Computed values

C10H13N3O3 (P21, no. 4) by r²SCAN+rVV10 → formation energy -0.18 eV/atom
KAu2F7 (C2/c, no. 15) by r²SCAN → formation energy -1.62 eV/atom
Pa2PuS6 (C2/m, no. 12) by r²SCAN+rVV10 → formation energy -1.82 eV/atom
C16H12F6N2O2Pd (P-1, no. 2) by r²SCAN+rVV10 → formation energy -0.48 eV/atom